r2SCAN meta-GGA run on Ba3Sc2TaO9 (space group P-3m1), neutral Sc-on-Ba antisite (site 1 of 2), 30-atom cell finished: density of states within about 0.4 eV of the Fermi energy = 0.431 states/eV per atom
DFT (PBEsol) run on Sn5La2 (space group P2/m) finished: density of states within about 0.4 eV of the Fermi energy = 0.492 states/eV per atom
DFT (PBEsol) run on AlY4S6 (space group C2) finished: density of states within about 0.4 eV of the Fermi energy = 0.402 states/eV per atom, ΔH_mix relative to Al5S6 (C2/m) and Y5S6 (C2/m) = 66.85 meV atom⁻¹
HSE06 hybrid DFT run on W5Ta2Ti (space group I4/mmm), manganese atom occupying a titanium lattice site, 1 of 4 replaced finished: density of states within about 0.4 eV of the Fermi energy = 0.579 states/eV per atom
TM run on AuPd3Te8 (space group C2/m) finished: density of states within about 0.4 eV of the Fermi energy = 0.511 states/eV per atom
WC run on SnInAu4Sb2 (space group Fmmm) finished: density of states within about 0.4 eV of the Fermi energy = 0.435 states/eV per atom
OFR2 run on Mg4Ag3 (space group R-3) (remark: doubtful) finished: density of states within about 0.4 eV of the Fermi energy = 0.320 states/eV per atom
r2SCAN meta-GGA run on TaNb2W5 (space group I4/mmm) finished: density of states within about 0.4 eV of the Fermi energy = 0.516 states/eV per atom
MS-PBEl run on TaWSSe3 (space group P-3m1), I substituting for Se (site 2 of 3), 1 in 18 finished: density of states within about 0.4 eV of the Fermi energy = 0.318 states/eV per atom
HSE06 hybrid DFT run on Pt3Ge2 (space group Cmcm), tin atom occupying a germanium lattice site (7-fold site), 1 of 12 replaced finished: density of states within about 0.4 eV of the Fermi energy = 0.312 states/eV per atom
DFT (PBEsol) run on Ag2NiCo5 (space group Cm) finished: density of states within about 0.4 eV of the Fermi energy = 1.056 states/eV per atom, spin polarization P close to the Fermi level = -67.23 %, largest atomic spin magnetic moment = 1.700 μ_B
HSE06 hybrid DFT run on Sn4ZnCo2 (space group R-3m), neutral zinc on the cobalt site, supercell of 28 atoms finished: density of states within about 0.4 eV of the Fermi energy = 0.322 states/eV per atom
HSE06 hybrid DFT run on Mg2TiGa (space group P4/mmm), neutral Xe interstitial, 32-atom cell finished: density of states within about 0.4 eV of the Fermi energy = 0.416 states/eV per atom
vdW-DF2 run on Zr2Ta2WC5 (space group C2/m) finished: density of states within about 0.4 eV of the Fermi energy = 0.287 states/eV per atom
HSE06 hybrid DFT run on Mn5Si3-type Zr5Si3, lead atom occupying a silicon lattice site, Pb doping level: 16.7% finished: density of states within about 0.4 eV of the Fermi energy = 0.393 states/eV per atom
v2-sregTM run on V2TiSb (space group P4_2/mmc), neutral vanadium vacancy defect, supercell of 32 atoms finished: density of states within about 0.4 eV of the Fermi energy = 1.157 states/eV per atom
OFR2 run on spinel FeLu2S4, bromine atom occupying a sulfur lattice site, 1 of 16 replaced finished: density of states within about 0.4 eV of the Fermi energy = 0.345 states/eV per atom, spin polarization P close to the Fermi level = -98.34 %, total spin magnetic moment of the cell = 15 μ_B, largest atomic spin magnetic moment = 3.240 μ_B
rSCAN run on AlB2-type vanadium diboride (space group P6/mmm) finished: density of states within about 0.4 eV of the Fermi energy = 0.374 states/eV per atom
SCAN+rVV10 run on VNb2ZrN4 (space group Pmm2), antimony atom occupying a niobium lattice site (site 1 of 2), Sb doping level: 25% finished: density of states within about 0.4 eV of the Fermi energy = 0.333 states/eV per atom
LAK run on La5Sb3 (space group P6_3/mcm) finished: density of states within about 0.4 eV of the Fermi energy = 0.933 states/eV per atom
DFT (PBEsol) run on Al4Au3MgSr2 (space group P-4m2), neutral magnesium on the gold site (4-fold site), supercell of 30 atoms finished: density of states within about 0.4 eV of the Fermi energy = 0.493 states/eV per atom
DFT (PBEsol) run on Cr2WV (space group P4/mmm), bismuth atom occupying a tungsten lattice site, 1 of 8 replaced finished: density of states within about 0.4 eV of the Fermi energy = 0.749 states/eV per atom
HSE06 hybrid DFT run on Ca2Pt4CuSi3 (space group P-4m2), neutral Ca-on-Si antisite (4-fold site), 30-atom cell finished: density of states within about 0.4 eV of the Fermi energy = 0.347 states/eV per atom
r2SCAN meta-GGA run on Ga10PdSr2 (space group I4/mmm), sodium atom occupying a strontium lattice site, 1 of 4 replaced finished: density of states within about 0.4 eV of the Fermi energy = 0.264 states/eV per atom
MS-B86bl run on WC-type MoN (space group P-6m2), Mg substituting for Mo, 1 in 27 finished: density of states within about 0.4 eV of the Fermi energy = 0.519 states/eV per atom
HSE06 hybrid DFT run on LaThPt4Si4 (space group C2/m), As substituting for Si (site 2 of 2), 1 in 12 finished: density of states within about 0.4 eV of the Fermi energy = 0.295 states/eV per atom
HSE06 hybrid DFT run on ZnIrBa2N (space group P4/mmm), copper atom occupying a zinc lattice site, Cu doping level: 16.7% finished: density of states within about 0.4 eV of the Fermi energy = 0.408 states/eV per atom
DFT (PBEsol) run on InNi2Co2Sb (space group P-6m2), neutral indium on the cobalt site, supercell of 36 atoms (remark: not the ground state) finished: density of states within about 0.4 eV of the Fermi energy = 0.898 states/eV per atom, spin polarization P close to the Fermi level = -39.69 %, largest atomic spin magnetic moment = 1.163 μ_B
r2SCAN meta-GGA run on Al3Ru2 (space group I4/mmm), arsenic atom occupying an aluminum lattice site (next to 9 Al and 5 Ru), 1 of 27 replaced finished: density of states within about 0.4 eV of the Fermi energy = 0.268 states/eV per atom
HSE03 run on ordered Ta0.5Nb0.5C (space group P-1) finished: density of states within about 0.4 eV of the Fermi energy = 0.298 states/eV per atom
DFT (PBEsol) run on Al4Ru5Ti (space group P4/mmm), neutral ruthenium on the aluminum site (site 1 of 2), supercell of 40 atoms finished: density of states within about 0.4 eV of the Fermi energy = 0.673 states/eV per atom
HSE06 hybrid DFT run on Pt3YP (space group Pm), neutral platinum vacancy defect (9-fold site), supercell of 30 atoms finished: density of states within about 0.4 eV of the Fermi energy = 0.392 states/eV per atom